First-principles data

crystal, method, ΔH_f [eV per atom]
double perovskite NbAlCa₂O₆, DFT (r2SCAN), -3.29